Simulation summary

(101)-oriented alpha-cristobalite SiO2 with a silanol number of 4.9 OH/nm2 (all single silanols), reaction B-O-H* + SiCl4 → B-O-SiCl3* + HCl (next cycle's ligand exchange; following O-H* + BCl3 → O-BCl2* + HCl and then O-BCl2* + H2O → O-BCl(OH)* + HCl and then O-BCl(OH)* + H2O → O-B(OH)2* + HCl; the grafted B is bonded to one O of the surface), lateral cell size 1.63 nm²
functional: transition-state theory on r2SCAN+rVV10
remark: this method missed its lab check on barriers
log10 surface reaction rate constant (s⁻¹, from the adsorbed state, 300 °C): 2.5
log10 surface reaction rate constant (s⁻¹, from the adsorbed state, 400 °C): 3.8

β-Si3N4(0001) with NH2 and NH coverages of 6.0 and 6.0 nm⁻², etch step (*N)2(*NH)SiF + HF(g) + MeOH(g) → (*N)2SiF2···*NH2 + CH3OH(g) (HF adding across the Si-N back bond (to *NH), with MeOH as the proton's relay), 1.50 nm² slab model
functional: transition-state theory on HSE06-D3(BJ)//r2SCAN+rVV10 with a ωB97M-V cluster correction
remark: r2SCAN+rVV10 missed its lab check on barriers; a higher saddle may lie on the way; the products lie above the transition state
log10 of the elementary-step rate constant in s⁻¹ from the adsorbed state at T = 25 °C: -12.6
log10 of the elementary-step rate constant in s⁻¹ from the adsorbed state at T = 250 °C: -2.1
log10 of the elementary-step rate constant in s⁻¹ from the adsorbed state at T = 600 °C: 3.5

amorphous InGaZnO4 with a surface OH concentration of 6.9 per nm², reaction O-SnBr3* + H2O → O-SnBr2(OH)* + HBr (co-reactant's ligand exchange; following O-H* + SnBr4 → O-SnBr3* + HBr; the grafted Sn is bonded to three O of the surface), lateral cell area of 1.16 nm²
functional: transition-state theory on RPBE//r2SCAN+rVV10
remark: r2SCAN+rVV10 missed its lab check on barriers; a lower path may exist; one patch of a glass that a learned potential made; other bonds change too; the barrier may be largely the molecule's release from another site; the saddle may be that of another motion; this method's largest rise lies between other states
log10 k_ads→TS (k in s⁻¹) at 400 °C: 4.2

hydroxyl-covered β-Ga2O3(010) surface bearing 5.8 terminal and 5.8 bridging OH groups nm⁻², reaction OH* + MeOH → OMe* + H2O (surface group's replacement), lateral cell area of 1.37 nm²
functional: transition-state theory on ωB97M-V//r2SCAN+rVV10
remark: not checked against measurements; the barrier may be largely the molecule's release from another site; the products lie above the transition state
log10 k_ads→TS (k in s⁻¹) at 400 °C: 7.4

chlorinated α-Al2O3(0001), with 5.1 terminal Cl and 5.1 bridging OH per nm², reaction O-H* + SiH(NMe2)3 → O-SiH(NMe2)2* + HNMe2 (first ligand exchange), lateral cell area of 1.37 nm²
functional: transition-state theory on r2SCAN+rVV10
remark: this method missed its lab check on barriers
log10 of the rate constant in s⁻¹ from an intermediate at 100 °C: -25.8
log10 of the rate constant in s⁻¹ from an intermediate at 200 °C: -17.6
log10 of the rate constant in s⁻¹ from an intermediate at 300 °C: -12.2
log10 of the rate constant in s⁻¹ from an intermediate at 400 °C: -8.4

α-AlF3(01-12) with one added AlF3 unit, ligand transfer F* + Hhfac → hfac* + HF, which hands hfac to the added Al atom (originally bonded to 5 F), 1.92 nm² cell
functional: transition-state theory on r2SCAN+rVV10
remark: this method missed its lab check on barriers; a higher saddle may lie on the way; a lower path may exist; the barrier may be largely the molecule's release from another site; the products lie above the transition state
log10 k_ads→TS (s⁻¹) at 150 °C, adsorbed state as reactant: -11.8
log10 k_ads→TS (s⁻¹) at 250 °C, adsorbed state as reactant: -7.1
log10 k_ads→TS (s⁻¹) at 350 °C, adsorbed state as reactant: -4.0

LaF3(0001) facet, ligand transfer F* + AlCl3 → Cl* + AlFCl2, which hands Cl to a top La atom (originally bonded to 9 F), A = 1.33 nm² per surface cell
functional: transition-state theory on ωB97M-V//r2SCAN+rVV10
remark: r2SCAN+rVV10 missed its lab check on barriers; a higher saddle may lie on the way; a lower path may exist; the products lie above the transition state
log10 k_ads→TS (s⁻¹) at 150 °C, adsorbed state as reactant: 1.9
log10 k_ads→TS (s⁻¹) at 250 °C, adsorbed state as reactant: 3.8
log10 k_ads→TS (s⁻¹) at 350 °C, adsorbed state as reactant: 5.2

(100) surface of Si0.5Ge0.5 in the 2×1 reconstruction with one Cl at each end of every dimer, etch step (*Si)SiCl3 + *Ge-Cl → *Si-*Ge + SiCl4(g), where the two that stay were already bonded before the step (SiCl4 leaving, with a neighbour's Cl; once the site has reacted with 2 HCl), 1.22 nm² cell, at the silicon atom that initially has bonds of 2.04, 2.04 and 2.04 Å to chlorine and 2.38 Å to silicon and loses the 2.38 Å bond
functional: transition-state theory on HSE06-D3(BJ)//r2SCAN+rVV10 with a ωB97M-V cluster correction
remark: r2SCAN+rVV10 missed its lab check on barriers; includes the strain of a crowded layer; one random arrangement of the alloy
log10 of the first-order rate constant (s⁻¹) for crossing the reaction barrier at 25 °C: -11.8
log10 of the first-order rate constant (s⁻¹) for crossing the reaction barrier at 250 °C: -1.0
log10 of the first-order rate constant (s⁻¹) for crossing the reaction barrier at 600 °C: 4.7

hydrogen-terminated germanium (111) with one Ge-H bond per top-layer atom, etch step (*Ge)SiH2F + HF(g) + H2O(g) → *GeH + H2O(g) + SiH2F2(g) (HF breaking the last Si-Ge back bond, with H2O as the proton's relay), 1.25 nm² slab model
functional: transition-state theory on HSE06-D3(BJ)//r2SCAN+rVV10 with a ωB97M-V cluster correction
remark: r2SCAN+rVV10 missed its lab check on barriers
log10 of the elementary-step rate constant in s⁻¹ from the adsorbed state at T = 25 °C: -3.2
log10 of the elementary-step rate constant in s⁻¹ from the adsorbed state at T = 250 °C: 2.4
log10 of the elementary-step rate constant in s⁻¹ from the adsorbed state at T = 600 °C: 5.3

bare TiN(100) facet, reaction N2H4 → NHNH2* + H* (dissociative adsorption), lateral cell area of 1.16 nm²
functional: transition-state theory on r2SCAN+rVV10
remark: this method missed its lab check on barriers; its electronic state is in doubt
log10 k_ads→TS (k in s⁻¹) at 100 °C: 5.1
log10 k_ads→TS (k in s⁻¹) at 200 °C: 6.7
log10 k_ads→TS (k in s⁻¹) at 300 °C: 7.7
log10 k_ads→TS (k in s⁻¹) at 400 °C: 8.4

bare wz-ZnO(10-10), ligand transfer O* + PF5 → O-PF4* + F*, which hands F to a top Zn atom (originally bonded to 3 O), A = 1.34 nm² per surface cell
functional: transition-state theory on ωB97M-V//r2SCAN+rVV10
remark: not checked against measurements
log10 k_ads→TS (s⁻¹) at 150 °C, adsorbed state as reactant: 7.4
log10 k_ads→TS (s⁻¹) at 250 °C, adsorbed state as reactant: 8.5
log10 k_ads→TS (s⁻¹) at 350 °C, adsorbed state as reactant: 9.3

H-covered Si(111), reaction Si(SiH3)4(g) + H* → Si(SiH3)3* + SiH4(g) (exchange with a surface group; the two bonds swap partners) at a surface Si atom, 1.15 nm² cell
functional: transition-state theory on HSE06-D3(BJ)//r2SCAN+rVV10 with a ωB97M-V cluster correction
remark: not checked against measurements
log10 k_ads→TS (k in s⁻¹) at 400 °C: -6.4
log10 k_ads→TS (k in s⁻¹) at 600 °C: -2.0
log10 k_ads→TS (k in s⁻¹) at 800 °C: 0.8
log10 k_ads→TS (k in s⁻¹) at 1000 °C: 2.7

bare m-HfO2(-111), reaction TiCl4 → TiCl3* + Cl* (dissociative adsorption), lateral cell size 1.31 nm²
functional: transition-state theory on rev-vdW-DF2//r2SCAN+rVV10
remark: r2SCAN+rVV10 missed its lab check on barriers
log10 surface reaction rate constant (s⁻¹, from the adsorbed state, 100 °C): 6.9
log10 surface reaction rate constant (s⁻¹, from the adsorbed state, 200 °C): 8.1
log10 surface reaction rate constant (s⁻¹, from the adsorbed state, 300 °C): 8.8
log10 surface reaction rate constant (s⁻¹, from the adsorbed state, 400 °C): 9.3